First-principles data

Formula & Symmetry & System & Theory & Remark & Result \\
\hline
an isolated pair of neutral Ca and Cu atoms & - & lowest electronic state found, relative to the separate atoms & scalar-relativistic PBE0 & not checked against measurements & interatomic potential at 0.2 Å 10782.6 eV; interatomic potential at 0.25 Å 6599.9 eV; interatomic potential at 0.3 Å 4236.1 eV; interatomic potential at 0.35 Å 2859.1 eV; interatomic potential at 0.4 Å 2023.2 eV; interatomic potential at 0.45 Å 1480.4 eV \\
Ni & Fm-3m & solute Cd on the (100) surface, unreconstructed, with the step along [011], on the vicinal (9 -1 1) surface with terraces 11.0 Å wide, one Cd per 7.3 Å of step & r2SCAN+rVV10 on rescaled PBEsol geometries & not checked against measurements & E$_{terrace}$ − E$_{step}$ (total energies at the most stable site of each kind, positive if the step is preferred) 0.09 eV; shift in step-edge energy per unit length for terrace-to-step transfer of cadmium -12 meV/Å; log₁₀(θ$_{step}$/θ$_{terrace}$) for the most favorable step and terrace sites in the dilute Boltzmann limit at 25 °C 1.5; log₁₀(θ$_{step}$/θ$_{terrace}$) for the most favorable step and terrace sites in the dilute Boltzmann limit at 200 °C 0.9; log₁₀(θ$_{step}$/θ$_{terrace}$) for the most favorable step and terrace sites in the dilute Boltzmann limit at 400 °C 0.6 \\